r2SCAN meta-GGA gives monoclinic FeCo4Ga (C2/m, no. 12) (remark: metallic, and in good metals electrons carry most of the heat) a K/G of 2.10, a longitudinal speed of sound of 5.83 km s⁻¹, a transverse elastic wave velocity v_t of 3.14 km s⁻¹, a Debye velocity of 3.51 km s⁻¹, a T_D of 463 K and a minimum lattice thermal conductivity of 1.3 W/m·K. r²SCAN+rVV10 predicts that RbNbCl6 (C2/c) has a K/G of 1.73, a longitudinal speed of sound of 3.08 km s⁻¹, a transverse elastic wave velocity v_t of 1.76 km s⁻¹, a Debye velocity of 1.95 km s⁻¹, a T_D of 195 K and a minimum lattice thermal conductivity of 0.41 W/m·K. r2SCAN meta-GGA predicts that Ba3In2(PO4)4 (P21/c) has a K/G of 1.65, a longitudinal speed of sound of 4.66 km s⁻¹, a transverse elastic wave velocity v_t of 2.70 km s⁻¹, a Debye velocity of 2.99 km s⁻¹, a T_D of 368 K and a minimum lattice thermal conductivity of 0.95 W/m·K. r2SCAN meta-GGA gives tetragonal MnRhAl2 (P4/mmm, no. 123) (remark: metallic, and in good metals electrons carry most of the heat) a K/G of 1.38, a longitudinal speed of sound of 6.26 km s⁻¹, a transverse elastic wave velocity v_t of 3.80 km s⁻¹, a Debye velocity of 4.20 km s⁻¹, a T_D of 526 K and a minimum lattice thermal conductivity of 1.4 W/m·K. r2SCAN meta-GGA predicts that cubic YCoGa3 (Pm-3m, no. 221) (remark: metallic, and in good metals electrons carry most of the heat) has a K/G of 1.60, a longitudinal speed of sound of 4.99 km s⁻¹, a transverse elastic wave velocity v_t of 2.91 km s⁻¹, a Debye velocity of 3.23 km s⁻¹, a T_D of 377 K and a minimum lattice thermal conductivity of 0.92 W/m·K. r2SCAN meta-GGA gives triclinic Na2SnGe2O6(OH)2 (P-1, no. 2) a K/G of 1.71, a longitudinal speed of sound of 5.21 km s⁻¹, a transverse elastic wave velocity v_t of 2.99 km s⁻¹, a Debye velocity of 3.32 km s⁻¹, a T_D of 435 K and a minimum lattice thermal conductivity of 1.2 W/m·K. r²SCAN+rVV10 gives monoclinic Ba3Ag2Sb4 (C2/m, no. 12) (remark: metallic, and in good metals electrons carry most of the heat) a K/G of 2.10, a longitudinal speed of sound of 3.22 km s⁻¹, a transverse elastic wave velocity v_t of 1.74 km s⁻¹, a Debye velocity of 1.94 km s⁻¹, a T_D of 180 K and a minimum lattice thermal conductivity of 0.36 W/m·K. r2SCAN meta-GGA predicts that trigonal EuMn2P2 (P-3m1, no. 164) has a K/G of 1.22, a longitudinal speed of sound of 4.85 km s⁻¹, a transverse elastic wave velocity v_t of 3.03 km s⁻¹, a Debye velocity of 3.34 km s⁻¹, a T_D of 367 K and a minimum lattice thermal conductivity of 0.83 W/m·K. r²SCAN+rVV10 predicts that orthorhombic LuSI (Pmmn, no. 59) has a K/G of 1.35, a longitudinal speed of sound of 2.85 km s⁻¹, a transverse elastic wave velocity v_t of 1.74 km s⁻¹, a Debye velocity of 1.92 km s⁻¹, a T_D of 180 K and a minimum lattice thermal conductivity of 0.35 W/m·K. r2SCAN meta-GGA predicts that trigonal CaAgCuF6 (P-31c, no. 163) has a K/G of 3.21, a longitudinal speed of sound of 4.31 km s⁻¹, a transverse elastic wave velocity v_t of 2.02 km s⁻¹, a Debye velocity of 2.27 km s⁻¹, a T_D of 282 K and a minimum lattice thermal conductivity of 0.81 W/m·K. As measured, Bi12GeO20 (I23) has a longitudinal speed of sound of 3.237 km/s (cubic, single crystal, 295 K, Hill average of single-crystal constants, adiabatic, resonance). r2SCAN meta-GGA gives Bi12GeO20 (I23) a K/G of 1.88, a longitudinal speed of sound of 3.42 km s⁻¹, a transverse elastic wave velocity v_t of 1.91 km s⁻¹, a Debye velocity of 2.12 km s⁻¹, a T_D of 251 K and a minimum lattice thermal conductivity of 0.63 W/m·K. r²SCAN+U gives rhombohedral CaCr3(BO3)4 (R32, no. 155) (remark: metallic, and in good metals electrons carry most of the heat) a K/G of 2.27, a longitudinal speed of sound of 8.80 km s⁻¹, a transverse elastic wave velocity v_t of 4.64 km s⁻¹, a Debye velocity of 5.19 km s⁻¹, a T_D of 726 K and a minimum lattice thermal conductivity of 2.2 W/m·K.